HNEt2 adsorbed on a free monolayer of MoS2, not dissociated, surface concentration 0.72E14 cm-2 by r2SCAN+rVV10 → shortest nonbonded distance from adsorbate H to surface S 2.86 Å